DFT results

r²SCAN predicts that hexagonal BaAl₂O₄ (#173) has a Psp of 0.0 μC/cm², an upper-bound estimate of the polarization reversal barrier Eb of 0.5 meV/atom, a potential-well depth of the polar phase (upper limit) of 0.5 meV/atom and an E_nonpolar − E_polar of 0.5 meV/atom.
r2SCAN+rVV10 gives anti-Ruddlesden–Popper Ca₄Bi₂O a Psp of 0.0 μC/cm².
r²SCAN gives Pb5Zr4TiO15 (Cm) a Psp of 80.5 μC/cm², an upper-bound estimate of the polarization reversal barrier Eb of 36.7 meV/atom, a potential-well depth of the polar phase (upper limit) of 35.3 meV/atom, an upper bound on the ideal switching field of 14.4 MV/cm and an E_nonpolar − E_polar of 35.3 meV/atom.
r²SCAN gives CsH2PO4 (P21) a Psp of 6.0 μC/cm², an upper-bound estimate of the polarization reversal barrier Eb of 5.4 meV/atom, a potential-well depth of the polar phase (upper limit) of 5.4 meV/atom, an upper bound on the ideal switching field of 14.7 MV/cm and an E_nonpolar − E_polar of 5.4 meV/atom.
r²SCAN gives chalcopyrite AgAlS₂ a Psp of 0.0 μC/cm².
r²SCAN gives LN-type ZnSnO₃ a Psp of 55.1 μC/cm², an upper-bound estimate of the polarization reversal barrier Eb of 18.3 meV/atom, a potential-well depth of the polar phase (upper limit) of 18.3 meV/atom, an upper bound on the ideal switching field of 7.4 MV/cm and an E_nonpolar − E_polar of 18.3 meV/atom.
r²SCAN predicts that orthorhombic perovskite BaTiO₃ has a Psp of 43.6 μC/cm², an upper-bound estimate of the polarization reversal barrier Eb of 8.3 meV/atom, a potential-well depth of the polar phase (upper limit) of 8.3 meV/atom, an upper bound on the ideal switching field of 3.6 MV/cm and an E_nonpolar − E_polar of 8.3 meV/atom. Experiment gives BaTiO3 (Amm2) a spontaneous polarisation of 36 μC/cm² (orthorhombic perovskite).
r²SCAN gives PdGeS (#29) a Psp of 135 μC/cm², an upper-bound estimate of the polarization reversal barrier Eb of 246 meV/atom, a potential-well depth of the polar phase (upper limit) of 246 meV/atom, an upper bound on the ideal switching field of 23.8 MV/cm and an E_nonpolar − E_polar of 246 meV/atom.
r2SCAN+U predicts that Ca₃Fe₂TiO₈ (#4) has a Psp of 26.8 μC/cm², an upper-bound estimate of the polarization reversal barrier Eb of 51.6 meV/atom, a potential-well depth of the polar phase (upper limit) of 51.6 meV/atom, an upper bound on the ideal switching field of 40.8 MV/cm and an E_nonpolar − E_polar of 51.6 meV/atom.
r²SCAN predicts that MgZn3O4 (Cm) has a Psp of 82.8 μC/cm², an upper-bound estimate of the polarization reversal barrier Eb of 145 meV/atom, a potential-well depth of the polar phase (upper limit) of 48.8 meV/atom, an upper bound on the ideal switching field of 93.7 MV/cm and an E_nonpolar − E_polar of 48.8 meV/atom.
r2SCAN+U predicts that ZnCrO(PO₄) (#15) has a Psp of 0.0 μC/cm².
r2SCAN+rVV10 predicts that C₈H₆CdClN₃O₃S (#4) has a Psp of 1.0 μC/cm², an upper-bound estimate of the polarization reversal barrier Eb of 2.1 meV/atom, a potential-well depth of the polar phase (upper limit) of 2.1 meV/atom, an upper bound on the ideal switching field of 44.2 MV/cm and an E_nonpolar − E_polar of 2.1 meV/atom.